Computed values

We ran r2SCAN+SOC on the (001) facet of monoclinic Pt2Pd2Sn [C2/m] (13.3 Å slab) and found that its work function is 5.1 eV. When the (010) facet of orthorhombic Hf2Au8Zn [Immm] (9.8 Å slab) is calculated with DFT (r2SCAN), the work function is 4.8 eV. We ran DFT (PBEsol) on the (001) surface of LaCoAl [P21/c] (10.1 Å film) and found that its work function is 3.2 eV. When the (110) facet of cubic HfAuCuZn [F-43m] (4.5 Å slab) is calculated with DFT (r2SCAN), the work function is 4.4 eV. We ran rev-vdW-DF2 on the (010) facet of orthorhombic ordered LaGa0.5Al2.5 [Amm2] (13.2 Å slab) and found that its work function is 3.6 eV. We ran DFT (PBEsol) on the (110) facet of monoclinic BaUTe4 [C2/m] (11.1 Å slab) and found that its work function is 4.4 eV. We ran DFT (PBEsol) on the (100) facet of tetragonal TiV2N [P4/nmm] (4.5 Å slab) and found that its work function is 3.6 eV. We ran r2SCAN+rVV10 on the (110) surface of Ru3Ir2NiAl2 [P4/mmm] (7.7 Å film) and found that its work function is 5.1 eV. In experiments on W (Im-3m), the work function is 5.44 eV (single crystal, (110) face, recommended from several methods). When the (110) surface of W [Pm-3n] (15.1 Å film) is calculated with HSE03, the work function is 4.7 eV. We ran DFT (PBEsol) on the (001) surface of NdP [Fm-3m] (8.7 Å film) (remark: doubtful: the run may have ended in a false, metastable or unconverged electronic or spin state) and found that its work function is 3.8 eV. When the (0001) surface of Mn3Ni [P63/mmc] (3.9 Å film) is calculated with DFT (LDA), the work function is 5.4 eV. When the (110) facet of orthorhombic CaY2Au2CuIn3 [Amm2] (5.4 Å slab) is calculated with r2SCAN+SOC, the work function is 3.5 eV. When the (100) facet of tetragonal Mg2Zn2Al [P4/mbm] (9.9 Å slab) is calculated with N12, the work function is 3.4 eV. When the (11-20) surface of LaHg2 [P6/mmm] (5.0 Å film) is calculated with DFT (r2SCAN), the work function is 3.6 eV. When the (110) facet of tetragonal MgSc3Ni2 [P4/mmm] (8.9 Å slab) is calculated with DFT (PBEsol), the work function is 3.5 eV. We ran hybrid DFT (HSE06) on the (010) facet of monoclinic TaRuSi [P2_1/m] (5.6 Å slab) and found that its work function is 4.6 eV. When a two-dimensional (2D) nanosheet of monoclinic Hf2VS4Se2 [C2/m] (1 layer thick) is calculated with DFT (LDA), the work function is 6.0 eV. We ran r2SCAN+D3(BJ) on the (11-20) surface of Y3Sb2S [P-3m1] (12.5 Å film) and found that its work function is 3.5 eV. When the (100) facet of tetragonal NbSe4 [P4/mcc] (17.6 Å slab) is calculated with mBEEF, the work function is 5.7 eV. When the (110) facet of cubic YbPdBi [F-43m] (7.0 Å slab) is calculated with BLYP, the work function is 3.6 eV. When the (001) surface of Zr4NbC4 [I4/m] (4.7 Å film) is calculated with HSE12s, the work function is 3.3 eV. When the (11-20) facet of hexagonal Co4PdNi [P-6m2] (3.8 Å slab) is calculated with PBEsol+SOC, the work function is 4.6 eV. We ran DFT (LDA) on the (100) facet of monoclinic Ag8In2Sn [C2/m] (14.3 Å slab) and found that its work function is 4.5 eV. We ran BLYP on the (10-10) facet of hexagonal Hf6NiSe2 [P-62m] (19.0 Å slab) and found that its work function is 3.4 eV.